Crystal & Case & Theory & Remark & Result \\
\hline
reaction Ni(cyclo[C(CHCH3)CHCHCHCH])(EtCp)* → Ni(EtCp)* + cyclo[C(CHCH3)CHCHCHCH]* on Si-terminated NiSi2(111) & - & RPBE//rev-vdW-DF2 & - & activation barrier from the adsorbed reactant 0.20 eV \\
BF3 adsorbed on Si(100)-(2×1), with one F on each dimer atom & coverage 0.85 per nm², intact & ωB97M-V//r2SCAN+rVV10 & not checked against measurements & adsorption energy (negative if bound) -0.43 eV \\